Calculations on the (110) facet of BaScAuTe3 (#63) (film thickness 8.3 Å) with DFT-PBEsol yield an ionization potential (IP) of 4.35 eV.
Calculations on the (010) facet of ordered Mg0.4Cd0.6Se0.4Te0.6 (#44) (film thickness 6.7 Å) with DFT (LDA) yield an ionization potential (IP) of 5.57 eV.
Calculations on the (11-20) facet of ordered Mg0.5Cd0.25Zn0.25Se (#156) (film thickness 6.3 Å) with DFT-PBEsol yield an ionization potential (IP) of 5.90 eV.
Calculations on a (11-20)-oriented slab of FrLuS2 (~8 Å thick, indexed on the ordered crystal's axes, outermost Fr replaced by Cs) with DFT-PBEsol yield an ionization potential (IP) of 4.24 eV.
With DFT (LDA), we obtain for a 2D form of TaTe4I (#2) (2L) an ionization potential (IP) of 5.26 eV.
Calculations on the (010) facet of CsHgFCl2 (#11) (film thickness 4.5 Å) with DFT-PBEsol (remark: doubtful: the cells may differ in a second way, such as a distortion that only some of them made, so their differences needn't come from the stated change) yield an ionization potential (IP) of 6.44 eV.
With DFT-r2SCAN, we obtain for a 2D form of CrGaSe3 (#11) (2L) an ionization potential (IP) of 5.75 eV.
Calculations on the (110) surface of KAuC2 (P4/mmm) (12.0 Å film) with DFT-PBEsol yield an ionization potential (IP) of 4.94 eV.
With DFT-HSE06, we obtain for the (100) facet of MgGa2GeN4 (#121) (film thickness 6.9 Å) an ionization potential (IP) of 6.49 eV.
Calculations on the (010) facet of InGaNAs (#8) (film thickness 9.2 Å) with rev-vdW-DF2 yield an ionization potential (IP) of 4.63 eV.
With DFT-HSE06, we obtain for the (10-10) surface of Cd5ZnTe6 (P31m) (20.4 Å film) an ionization potential (IP) of 5.72 eV.
Calculations on a 2D form of Te2O3F2 (#2) (2L) with r2SCAN+rVV10 yield an ionization potential (IP) of 7.53 eV.